We ran optB88-vdW//r2SCAN+rVV10 on the reaction C6H13S* + H2 → HexSH + H* at a full inhibitor layer of hexanethiol (bound by HexSH → C6H13S* + ½ H2; 5.6 per nm²) on bare TiN(100) (1.78 nm² cell) (remark: r2SCAN+rVV10 missed its lab check on layers' densities and losses; a higher saddle may lie on the way) and found that its apparent barrier (transition state vs. separated reactants) is 1.14 eV and its maximum activation energy from any minimum along the reaction path is 0.70 eV.

When the reaction O-H* + HfCp(OMe)3 → O-Hf(C5H5)(OMe)2* + MeOH (HfCp(OMe)3 = (cyclopentadienyl)trimethoxohafnium) at a full inhibitor layer of aniline (bound by aniline + OH* → C6H6N* + H2O; 4.2 per nm²) on a-HfO2 (6.7 OH/nm²) (1.19 nm² periodic slab model) is calculated with ωB97M-V//r2SCAN+rVV10 (remark: not checked against measurements; a surface atom is drawn up, over an unknown barrier; an unconfirmed saddle; one patch of a glass that a learned potential made), the apparent barrier (transition state vs. separated reactants) is 1.59 eV, the Ea from the adsorbed state is 2.41 eV and the change in transition-state energy due to the inhibitor (inhibited − uninhibited, most favorable site on each) is 3.65 eV.

When the reaction Ru(C6H6)(chd) → C12H13Ru* + H* (by C-H scission; Ru(C6H6)(chd) = (benzene)(1,3-cyclohexadiene)ruthenium) on clean C54-TiSi2(001) (1.57 nm² periodic slab model) is calculated with rev-vdW-DF2//r2SCAN+rVV10 (remark: r2SCAN+rVV10 missed its lab check on barriers; a higher saddle may lie on the way; the slab has a lower form), the apparent barrier (transition state vs. separated reactants) is -2.33 eV.

When the reaction Hf(NMe2)4 → Hf(NMe2)3* + NMe2* (Hf(NMe2)4 = tetrakis(dimethylamido)hafnium) at a full inhibitor layer of diethyl disulfide (bound by Et2S2 → 2 C2H5S*; 2.5 per nm²), less one molecule per cell, on clean Ru(0001) (1.57 nm² periodic slab model) is calculated with optB88-vdW//r2SCAN+rVV10 (remark: not checked against measurements), the apparent barrier (transition state vs. separated reactants) is -0.53 eV, the Ea from the adsorbed state is 0.62 eV, the change in transition-state energy due to the inhibitor (inhibited − uninhibited, most favorable site on each) is 2.03 eV and the E(adsorbed products) − E(separated reactants) is -0.97 eV.

We ran rev-vdW-DF2//r2SCAN+rVV10 on the reaction Ru(tmm)(CO)3 → Ru(tmm)(CO)2* + CO* (Ru(tmm)(CO)3 = tricarbonyl(trimethylenemethane)ruthenium) at a full inhibitor layer of isopropanol (bound by iPrOH → C3H7O* + ½ H2; 3.4 per nm²), less one molecule per cell, on clean Cu(111) (1.48 nm² periodic slab model) (remark: not checked against measurements; the inhibitors move aside, over an unknown barrier; the top may be a constrained point on the way into the layer) and found that its apparent barrier (transition state vs. separated reactants) is 0.39 eV and its change in transition-state energy due to the inhibitor (inhibited − uninhibited, most favorable site on each) is 0.44 eV.

We ran r2SCAN+rVV10 on the reaction N-H* + MoF6 → N-MoF5* + HF on θ-TaN(0001), with a full layer of NH in the places of the next N (0.89 nm² cell) (remark: this method missed its lab check on barriers; its electronic state is in doubt) and found that its apparent barrier (transition state vs. separated reactants) is -0.29 eV.

We ran rev-vdW-DF2//r2SCAN+rVV10 on the reaction Hf(NMe2)4 → C8H23HfN4* + H* (by C-H scission; Hf(NMe2)4 = tetrakis(dimethylamido)hafnium) at a full inhibitor layer of imidazole (bound by imidazole → C3H3N2* + ½ H2; 6.1 per nm²), less one molecule per cell, on clean W(110) (1.48 nm² periodic slab model) (remark: not checked against measurements; the inhibitors move aside, over an unknown barrier) and found that its apparent barrier (transition state vs. separated reactants) is 0.96 eV, its Ea from the adsorbed state is 1.98 eV and its change in transition-state energy due to the inhibitor (inhibited − uninhibited, most favorable site on each) is 4.00 eV.

When the reaction O-H* + MoCl5 → O-MoCl4* + HCl at a full inhibitor layer of trimethoxy(propyl)silane (bound by Si(nPr)(OMe)3 + H* → SiC5H13O2* + CH4O; 1.6 per nm²), less one molecule per cell, on a-Ta2O5 (4.7 OH/nm²) (1.27 nm² periodic slab model) is calculated with HSE06-D3(BJ)//r2SCAN+rVV10 (remark: not checked against measurements; one patch of a glass that a learned potential made; the slab has a lower form), the apparent barrier (transition state vs. separated reactants) is -1.04 eV, the Ea from the adsorbed state is 0.50 eV, the change in transition-state energy due to the inhibitor (inhibited − uninhibited, most favorable site on each) is 1.41 eV, the E(adsorbed products) − E(separated reactants) is -1.76 eV and the reaction energy from the separated reactants to the separated products is -1.50 eV.

When the reaction Ru(tmm)(CO)3 → Ru(tmm)(CO)2* + CO (Ru(tmm)(CO)3 = tricarbonyl(trimethylenemethane)ruthenium) at a full inhibitor layer of bis(dimethylamino)dimethylsilane (bound by SiMe2(NMe2)2 + H* → SiC4H12N* + C2H7N; 2.0 per nm²) on native oxide of molybdenum, modeled as amorphous MoO3 with 4.1 OH per nm² (1.46 nm² periodic slab model) is calculated with optB88-vdW//r2SCAN+rVV10 (remark: not checked against measurements; a structure isn't fully relaxed; from a constrained structure, not a true saddle; one patch of a glass that a learned potential made), the apparent barrier (transition state vs. separated reactants) is 1.10 eV, the Ea from the adsorbed state is 1.86 eV and the change in transition-state energy due to the inhibitor (inhibited − uninhibited, most favorable site on each) is 0.62 eV.

We ran r2SCAN+rVV10 on the reaction Ru(chd)(CO)2* + H2 → RuH(CO)2(chd·H)* (and then RuC8H10O2 leaves to the gas) on β-Si3N4(0001) with 6.0 OH and 6.0 NH per nm², carrying the product of Ru(chd)(CO)3 → Ru(chd)(CO)2* + CO (1.50 nm² periodic slab model) (remark: not checked against measurements; a higher saddle may lie on the way; a lower path may exist; an unconfirmed saddle; the reference surface relaxed to a lower form; the saddle may be that of another motion; the slab has a lower form) and found that its apparent barrier (transition state vs. separated reactants) is 0.82 eV.

We ran optB88-vdW//r2SCAN+rVV10 on the reaction [C4H10O3P]* + Ru(tmm)(CO)3 → [C4H10O3P]Ru(tmm)(CO)2* + CO (Ru(tmm)(CO)3 = tricarbonyl(trimethylenemethane)ruthenium) at a full inhibitor layer of butylphosphonic acid (bound by BuPO3H2 → PC4H10O3* + ½ H2; 5.4 per nm²) on clean Co(0001) (1.47 nm² periodic slab model) (remark: not checked against measurements; a structure isn't fully relaxed; from a constrained structure, not a true saddle) and found that its apparent barrier (transition state vs. separated reactants) is 6.38 eV and its Ea from the adsorbed state is 6.83 eV.

When the reaction [C6H5O]* + Ru(EtCp)2 → EtCp* + [C6H5O]Ru(EtCp) (Ru(EtCp)2 = bis(ethylcyclopentadienyl)ruthenium) at a full inhibitor layer of phenol (bound by phenol + OH* → C6H5O* + H2O; 4.1 per nm²) on a-SiO2 (4.1 OH/nm²) (1.45 nm² periodic slab model) is calculated with ωB97M-V//r2SCAN+rVV10 (remark: not checked against measurements; from a constrained structure, not a true saddle; one patch of a glass that a learned potential made; the slab has a lower form), the apparent barrier (transition state vs. separated reactants) is 4.63 eV and the Ea from the adsorbed state is 5.71 eV.

When the reaction Ru(PhEt)(Et-chd) → Ru(PhEt)* + Et-chd (Ru(PhEt)(Et-chd) = (1-ethyl-1,4-cyclohexadiene)(ethylbenzene)ruthenium) on Si(100)-(2×1), with one Cl on each dimer atom (1.18 nm² cell) is calculated with HSE06-D3(BJ)//r2SCAN+rVV10 (remark: r2SCAN+rVV10 missed its lab check on barriers; a lower path may exist; a spin crossing wasn't calculated; crowded by its periodic images; its electronic state is in doubt), the apparent barrier (transition state vs. separated reactants) is 0.92 eV.

When the reaction Hf(NMe2)4 → C8H23HfN4* + H* (by C-H scission, on the surface's metal atoms; Hf(NMe2)4 = tetrakis(dimethylamido)hafnium) at a full inhibitor layer of aniline (bound by aniline → C6H6N* + ½ H2; 3.9 per nm²), less one molecule per cell, on Mo(110), with half a layer of O in threefold hollows (2×1) (1.82 nm² cell) is calculated with r2SCAN+rVV10 (remark: not checked against measurements), the apparent barrier (transition state vs. separated reactants) is -0.43 eV, the Ea from the adsorbed state is 0.50 eV, the change in transition-state energy due to the inhibitor (inhibited − uninhibited, most favorable site on each) is 2.12 eV and the E(adsorbed products) − E(separated reactants) is -0.68 eV.

When the reaction Ru(tmm)(CO)3 → C7H5O3Ru* + H* (by C-H scission, and then H2O leaves to the gas; Ru(tmm)(CO)3 = tricarbonyl(trimethylenemethane)ruthenium) at a full inhibitor layer of aniline (bound by aniline + OH* → C6H6N* + H2O; 3.6 per nm²), less one molecule per cell, on (0001) surface of wurtzite CoO bearing 5.7 bridging OH groups per square nanometre, representing cobalt native oxide (1.40 nm² periodic slab model) is calculated with rev-vdW-DF2//r2SCAN+rVV10 (remark: not checked against measurements; an unconfirmed saddle; this method nearly closes the oxide's gap), the apparent barrier (transition state vs. separated reactants) is 0.60 eV, the Ea from the adsorbed state is 1.17 eV and the change in transition-state energy due to the inhibitor (inhibited − uninhibited, most favorable site on each) is 0.27 eV.

When the reaction CoCp2 → C10H9Co* + H* (by C-H scission, and then H2O leaves to the gas, taking the surface's OH with it; CoCp2 = bis(cyclopentadienyl)cobalt) on disordered RuO2 layer on Ru(0001), with 3.8 OH per nm² (a model of ruthenium's native oxide) (1.57 nm² periodic slab model) is calculated with rev-vdW-DF2//r2SCAN+rVV10 (remark: r2SCAN+rVV10 missed its lab check on barriers; its electronic state is in doubt; one patch of a glass that a learned potential made), the apparent barrier (transition state vs. separated reactants) is -0.80 eV.

When the reaction [C5H14NSi]* + HfCl4 → Cl* + [C5H14NSi]HfCl3* at a full inhibitor layer of (dimethylamino)trimethylsilane (bound by SiMe3(NMe2) → SiC5H14N* + ½ H2; 2.0 per nm²) on clean Rh(111) (0.99 nm² periodic slab model) is calculated with r2SCAN+rVV10 (remark: not checked against measurements; r2SCAN+rVV10's magnetism here may be an artefact), the apparent barrier (transition state vs. separated reactants) is 0.32 eV, the Ea from the adsorbed state is 1.04 eV and the E(adsorbed products) − E(separated reactants) is -0.04 eV.